First-principles data

compound  system  theory  remark  elastic constant C$_{11}$ [GPa]  elastic constant C$_{12}$ [GPa]  elastic constant C$_{13}$ [GPa]  elastic constant C$_{33}$ [GPa]  elastic constant C$_{44}$ [GPa]
wurtzite AlN with Ga on 16.7% of the cation sites and La on 16.7% of the cation sites  stress-free, one quasi-random Al32Ga8La8N48 cell, single domain  r²SCAN+rVV10  not checked against measurements  279  126  101  309  77